First-principles data

Sn2AuI7 [P-1] by LDA => hole mass (harmonic mean over directions) 0.673 m_e